Computed values

Crystal; Space group; Method; Result
C18H16CoN6O2S2; #2; r2SCAN+rVV10; "per-atom electron population of the occupied Co(3d) states 7.2; occupied Co 3d band center relative to the valence band maximum -2.13 eV; per-atom electron population of the occupied C(2p) states 2.5; occupied C 2p band center relative to the valence band maximum -5.94 eV; per-atom electron population of the occupied O(2p) states 4.7; occupied O 2p band center relative to the valence band maximum -4.55 eV"
HfZr2; #63; r²SCAN; "lightness (L*) 83; a* value -2; b* value 1; C* 2"
CaFe5Si3; #63; r²SCAN; "Ca-3d N(E_F) per eV per Ca atom 0.24; Fe-3d N(E_F) per eV per Fe atom 0.59; Si-3p N(E_F) per eV per Si atom 0.28"
CrUMoO6; #163; r2SCAN+U; "per-atom electron population of the occupied Mo(4d) states 4.0; occupied Mo 4d band center relative to the valence band maximum -2.77 eV; per-atom electron population of the occupied O(2p) states 4.7; occupied O 2p band center relative to the valence band maximum -3.80 eV"
Ba2Rh3; #164; r2SCAN+rVV10; "product of resistivity and electron mean free path along the least favourable axis 94.9 ×10⁻¹⁶ Ω m²; degree of transport spin polarisation 42 %"
CaInGe; #189; r²SCAN; B_0 50 GPa
SrCa2LaSe4; #10; r2SCAN+rVV10; formation energy -2.29 eV/atom
CsZr2(AsO4)3; R-3c; r²SCAN; "per-atom electron population of the occupied As(4p) states 1.1; occupied As 4p band center relative to the valence band maximum -4.41 eV; per-atom electron population of the occupied O(2p) states 5.0; occupied O 2p band center relative to the valence band maximum -1.96 eV"
C32H24Cl2Cu2N4O6; P-1; r2SCAN+rVV10 shifted to the HSE06 gap; "E_onset (direct absorption, α = 1/μm) 3.68 eV; theoretical absorption onset relative to the band gap 0.12 eV; E_onset (direct absorption, α = 10/μm) 5.06 eV; absorption coefficient at 589 nm from direct transitions 0.00 per μm; maximum theoretical PV efficiency for a 0.5-micrometer-thick absorber (direct absorption only) 0.3 %"
ScFe3B2; P6/mmm; r²SCAN; "unscreened Drude ħω_p 4.28 eV; minimum Drude plasma frequency over polarization directions 2.73 eV; lowest plasmon energy 8.28 eV; negative of the ratio of the real to the imaginary part of the permittivity at 633 nm 0.15; solar absorptance at zero transmittance 40 %; visible transmittance T_vis at a film thickness of 10 nm 25 %"
Sr3Ni4Zn4; I-43m; r²SCAN; "unscreened plasma frequency 3.07 eV; rms Fermi velocity ⟨v_F²⟩^(1/2) 2.80 ×10⁵ m/s; interconnect figure of merit ρλ 16.9 ×10⁻¹⁶ Ω m²"
Sc5Mg2Rh2Ga; P4/mbm; r²SCAN; "per-atom electron population of the occupied Ga(4p) states 2.8; mean energy of the filled gallium 4p states measured from the Fermi level -1.92 eV"